Simulation summary

compound, case, functional, remark, "lg(k/s⁻¹) for the reaction starting from the adsorbed state, 250 °C"
a-SiO2 (4.1 OH/nm²), "reaction O-H* + Ru(C6H6)(chd) → O-Ru(chd)(C6H6·H)* (Ru(C6H6)(chd) = (benzene)(1,3-cyclohexadiene)ruthenium), 1.45 nm² surface unit cell, gas-phase pressure of 10 Pa", transition-state theory on optB88-vdW//r2SCAN+rVV10, r2SCAN+rVV10 missed its lab check on sticking probabilities; a lower path may exist; one patch of a glass that a learned potential made; the slab has a lower form; with estimated vibrations, -3.9